Calculated properties

Compound  Symmetry  Functional  Result
Mg4NCl5  C2/m  r2SCAN+rVV10  electron mass within layers 0.35 m_e; electron density of states mass 0.36 m_e; effective density of conduction states at 300 K 5.5e+18 per cm³; distance to the next conduction band 1.52 eV; hole mass 1.2 m_e; hole mass within layers 0.82 m_e
monoclinic MnFeCl4 (manganese iron chloride)  C2/m, #12  r2SCAN+U+rVV10  electron mass within layers 1.6 m_e; electron density of states mass 2.7 m_e; effective density of conduction states at 300 K 1.1e+20 per cm³; distance to the next conduction band of its spin 0.85 eV; distance to the conduction bottom of the other spin 1.03 eV; hole mass 6.1 m_e